First-principles data

Compound, Space group, System, Functional, Remark, Result
Cl diffusion along the coincidence interface of Mo(110) with bcc Ta(110), -, "9:8 coincidence cell, rotation angle 19.5°, Ta strained by 1.1% and 1.1%", DFT (PBEsol), "the same calculation in r2SCAN missed its lab check; an idealized interface; metastable, as the host can rebuild around the defect; the defect probably lies lower away from the interface; an atom of the conductor has entered the other material", energy difference between the Cl interstitial or interstitialcy and the most stable state of Cl there 3.17 eV
amorphous Ga-Zn mixed oxide with a molar Ga-to-Zn ratio of 1:1, -, "O atom (bonded to 2 Ga and 2 Zn; 3.56 Å from the defect) at an O vacancy holding two H (charge +2; as one H on metal and a hydroxyl; the missing O was bonded to 2 Ga and 1 Zn; nearest metals Ga at 1.7 Å, Ga at 1.9 Å, Zn at 2.3 Å, Zn at 2.7 Å and Ga at 3.4 Å)", r2SCAN meta-GGA, "not checked against measurements; a learned potential made the glass; without the cell's charged background, about 0.2 eV higher per unit of positive charge; with the core hole its sign may differ", "O 1s binding energy shift without final-state effects, relative to the O average in the defect-free film 0.87 eV; initial-state O 1s core-level shift (CLS) from the same atom's binding energy in the pristine structure 0.16 eV"
vapor-phase protolysis Ir(hfac)(CO)2 + HCl -> IrCl(CO)2 + Hhfac, -, "Hhfac: hexafluoroacetylacetone (enol), hfac: hexafluoroacetylacetonate", PBE0-D3(BJ)//ωB97X-D3(BJ), the same calculation in ωB97M-V missed its lab check on activation energies; the saddle lies below the separated products, 298 K activation enthalpy for the singlet channel measured from the separated-reactant asymptote 73.8 kJ/mol
isolated Mg adatom at a close-packed step edge of Ta(110), -, -, transition-state theory on r2SCAN+rVV10 with PBEsol's prefactor, this method missed its lab check on barriers; the program warned about an electronic state; the slab's magnetism may be an artefact, per-path rate constant for adatom hopping on the terrace at 25 °C 2.2e+10 s⁻¹; per-path rate constant for adatom hopping on the terrace at 100 °C 5.2e+10 s⁻¹
amorphous In-Zn mixed oxide with a molar In-to-Zn ratio of 1:5, -, "O atom (bonded to 2 In and 2 Zn; 2.93 Å from the defect) at an O vacancy (charge 0; the missing O was bonded to 2 In and 2 Zn; nearest metals In at 1.7 Å, Zn at 1.9 Å, Zn at 2.1 Å, In at 2.9 Å and Zn at 3.2 Å)", r2SCAN meta-GGA, not checked against measurements; a learned potential made the glass; it may ionize in a larger cell; with the core hole its sign may differ, "O 1s binding energy shift without final-state effects, relative to the O average in the defect-free film 0.05 eV; initial-state O 1s core-level shift (CLS) from the same atom's binding energy in the pristine structure 0.09 eV"
one adsorbed Cl atom on an Rh(110) substrate, -, -, transition-state theory on PBEsol, the same calculation in r2SCAN+rVV10 missed its lab check on barriers, single-path hopping rate in the most favourable direction at 25 °C 1e+08 s⁻¹; single-path hopping rate in the most favourable direction at 100 °C 9.1e+08 s⁻¹; single-path hopping rate in the most favourable direction at 250 °C 1.1e+10 s⁻¹; single-path hopping rate in the most favourable direction at 400 °C 4.4e+10 s⁻¹
amorphous In-Ga mixed oxide with a molar In-to-Ga ratio of 1:2, -, "In atom (with a share of the trapped electrons; neighbours O at 2.09, 2.12, 2.14 and 2.60 Å; nearest metal Ga at 2.54 Å; 3.17 Å from the defect) at interstitial H (charge -1; as a hydroxyl; nearest metals Ga at 2.5 Å, In at 2.7 Å, Ga at 3.1 Å, In at 3.2 Å and Ga at 3.2 Å)", HSE06 on r2SCAN geometries, "such values missed their lab check, which had only other elements; a learned potential made the glass; the structure isn't a minimum in HSE06; metals trap two of the electrons, and in HSE06 such forms are almost never as stable as charge +1; includes a lasting rearrangement of the glass", ¹¹⁵In quadrupolar coupling constant C_Q 309 MHz; EFG asymmetry parameter η 0.54
adsorbed IrO3 on Ir(100), -, -, r2SCAN+rVV10//rev-vdW-DF2, "the same calculation in rev-vdW-DF2 missed its lab check on binding energies; some starts fell apart, so it may be short-lived", adsorption free energy in the harmonic approximation at 200 °C and 10 Pa -2.93 eV; adsorption free energy in the harmonic approximation at 300 °C and 10 Pa -2.63 eV; adsorption free energy in the harmonic approximation at 400 °C and 10 Pa -2.34 eV
β-gallium oxide, C2/m, "technetium-on-gallium substitution, charge +3, spin 1/2, on the Ga site with 4 O at a mean 1.84 Å, about Cs symmetry, nucleus: Ga with 6 O at 1.91 to 2.20 Å, 3.49 Å from the atom with the most spin, mean of 2 alike", HSE06 hybrid DFT, the isotropic part lacks core polarization, A_iso(⁶⁹Ga) 2.16 MHz; anisotropic part (A∥ − a_iso)/2 of the ⁶⁹Ga hyperfine interaction 0.45 MHz
Co on the Ru site at the coincidence interface between RuAl(110) and O-terminated α-quartz SiO2(0001), -, "Γ = 1/1.26 atoms/nm², 10:6 interface supercell, twisted by 0°, SiO2 lattice strained 1.1% and -1%", RPBE, "not checked against measurements; an idealized interface, with no sites tried inside the SiO2; the partner has distorted; the host has moments that may be an artifact; the interface was relaxed in a higher electronic state", energy of the solute at its most stable segregation site minus that on a substitutional site in bulk RuAl -0.65 eV
a free-standing (101) film of 8 cation layers cut from monoclinic (P21/c) ZrO2, -, with 2 H2O taken up on each face per 42 Å² cell, one-shot HSE06 on r2SCAN+rVV10 orbitals and geometries, the same calculation in r2SCAN+rVV10 missed its lab check, "surface energy γ (mean of both faces, relative to the crystal and free H2O at 0 K) 0.30 J m-2; E_ads per H2O on the clean slab (negative if exothermic) -1.655 eV"
C2H4 on the Si0.5Ge0.5(100) surface bearing OH on Si and H on Ge of every dimer in the alternate-side configuration, -, "not dissociated, surface concentration 0.82E14 cm-2", r2SCAN+rVV10, "one random arrangement of the alloy; at best metastable, as a reacted form is lower in r2SCAN+rVV10", energy cost of deforming the surface to its adsorbed geometry 0.02 eV; energy cost of distorting the adsorbate from its free geometry to its adsorbed geometry 0.00 eV; adsorbate-surface interaction energy relative to the deformed fragments -0.34 eV; nonlocal dispersion component of E_ads -0.13 eV; change in zero-point vibrational energy on adsorption 0.03 eV; highest harmonic vibrational frequency of the adsorbate 3220 cm^-1
Sc(Me-amd)Cp2 adsorbed on Al/Sc-terminated Al3Sc(111) precovered with 6.9 H per nm², -, "2.03 nm² cell, Me-amd: N,N'-dimethylacetamidinate", RPBE//rev-vdW-DF2, the same calculation in rev-vdW-DF2 missed its lab check on clean surfaces; the search may have missed a lower arrangement of the layer, adsorption energy E_ads (negative = bound) 0.34 eV; adsorption energy difference from the bare surface (positive if weaker) 0.20 eV
Si, "Fd-3m, no. 227", "(3 1 0) surface plane, stepped cleavage, slab 18.1 Å thick, in-plane lattice vectors of 10.18 and 10.18 Å at 115° to each other, silicon atom 0.13 Å deeper than the top atom of one face", r2SCAN meta-GGA, -, Bader charge 0.16 e; minimum Si-Si distance 2.306 Å
the reaction Ni(dmap)2* → Ni(CH3N(CH3)CH2C(CH3)O)(dmap)* + H* on Al/Ni-terminated NiAl(110) precovered with 1.8 dmap per nm², -, "1.64 nm² cell, dmap: 1-dimethylamino-2-propoxide", RPBE//rev-vdW-DF2, "the barrier may be too high, as the path starts above the reactants' lowest state; the layer rearranges into a higher form than its reference, and a lower one may exist; the search may have missed a lower arrangement of the layer", transition-state energy relative to the gas-phase reactant 2.82 eV
aqueous oxidation of the Si-Si bond of Si(OH)3-SiH2BH3⁻ (a cluster model of boron-doped silicon) by H2O2, -, "3 additional explicit water molecules, 1 M etchant, single-step oxidation", ωB97M-V/C-PCM//B3LYP-D4, this method missed its lab check; another saddle is lower in this method, "free energy of activation ΔG_act (25 °C, max. rise from reactants or any prior minimum) 130.2 kJ/mol; log10(k_Eyring/s⁻¹) per bond at 25 °C with 1 mol/L etchant -10.0"
zero-bias MIM junction of FE Hf0.5Zr0.5O2(111) (Pca2_1) with Ru(0001) on both sides, -, "6 cation planes thick, ordered alloy, hcp Ru strained to fit the film, abrupt single-domain model, polarization counted from cubic fluorite, with Hf in place of all the outermost cations at its top interface", TASK on r2SCAN+rVV10 geometries, not checked against measurements, "Δ[(φn,top + φn,bottom)/2] between polarization states (up − down) -0.02 eV"
amorphous In-Zn oxide (In:Zn = 2:1), -, "O atom (bonded to 2 In and 2 Zn; 3.24 Å from the defect) at an O vacancy (charge +2; the missing O was bonded to 3 In; nearest metals In at 2.3 Å, In at 2.7 Å, In at 2.8 Å, Zn at 2.9 Å and Zn at 3.0 Å)", r2SCAN meta-GGA, "not checked against measurements; a learned potential made the glass; includes a lasting rearrangement of the glass; without the cell's charged background, about 0.2 eV higher per unit of positive charge; with the core hole its sign may differ", "O 1s binding energy shift without final-state effects, relative to the O average in the defect-free film 0.35 eV; initial-state O 1s core-level shift (CLS) from the same atom's binding energy in the pristine structure 0.21 eV"
4H-SiC, -, "F–B defect pair (F_C–B_Si), 4H polytype, charge +1, spin 1/2, on the hexagonal site of Si and the quasi-cubic site of C, about C1 symmetry, nucleus: Si with 4 C at 1.88 to 1.89 Å, 2.9 Å from the atom with the most spin", r2SCAN on HSE06 geometries, this charge is never the stable one, Voronoi atomic spin population ρ 0.029 electrons
cubic diamond (C), -, "S–B defect pair (S_C–B_C), charge 0, spin 1/2, about Cs symmetry, nucleus: C with 4 C at 1.53 to 1.56 Å, 2.98 Å from the atom with the most spin, mean of 2 alike", HSE06 hybrid DFT, -, isotropic ¹³C hyperfine coupling constant 27.7 MHz; b(¹³C) (where A∥ = a + 2b) 0.80 MHz; Voronoi atomic spin population ρ 0.007 electrons; Ns↑ − Ns↓ in the atom's PAW sphere 0.004 electrons; p-orbital spin population in the atom's PAW sphere 0.002 electrons
zinc-blende GaAs, F-43m, "interstitial Au, net spin 1 μB at charge 0 and 0 μB at charge -1, in a metastable form at charge -1", HISS, "one charge is never the lowest (negative U); other motions may carry the capture; such barriers missed their lab check, and real ones can be far lower", Marcus barrier for valence-band hole capture by the -1 charge state 0.53 eV
"Ba-doped m-Hf0.5Zr0.5O2 (P21/c), 6.25 cat% Ba, with 3.12% compensating O vacancies", -, "coherent with the (001) plane of the polar phase at +2% biaxial strain, in its own most stable orientation, one SQS supercell (Hf15Zr15Ba2O62)", DFT-LDA, not checked against measurements, "energy difference from the polar Pca2_1 film, E − E_film(Pca2_1) -29.7 meV per formula unit"
InGaZnO4 (amorphous), -, nearest metal to an H on metal at interstitial H (charge -1), LAK on r2SCAN geometries, such values missed their lab check; a learned potential made the glass; some sites aren't minima in HSE06; some sites include a lasting rearrangement of the glass; most sites probably have a lower form, "mean absolute ⁷¹Ga quadrupolar coupling constant C_Q over 18 sites where that atom is Ga 19.4 MHz; ⁷¹Ga QCC magnitude (C_Q), min. of 18 sites where the metal is Ga 6.7 MHz; largest absolute ⁷¹Ga NQCC (C_Q) across 18 sites where that atom is Ga 37.0 MHz; 1σ site-to-site scatter of the unsigned ⁷¹Ga quadrupole coupling C_Q (e²qQ/h) for 18 sites where the atom in question is Ga 9.1 MHz; mean magnitude of the ⁷¹Ga quadrupole coupling constant C_Q over the 8 sites bonded to 4 O and 1 H 22.0 MHz"
Mo((CH3)3CN)2(N(CH3)2)2* → Mo((CH3)3CN)2(CH3NCH2)(N(CH3)2)* + H* on Mo(321) at an O precoverage of 7.8 nm⁻², -, supercell area of 1.67 nm², RPBE//rev-vdW-DF2, "the layer rearranges into a higher form than its reference, and a lower one may exist; it may split as it lands; the reactant is unbound in this method, so this means little", reaction barrier measured from the adsorbed reactant 0.96 eV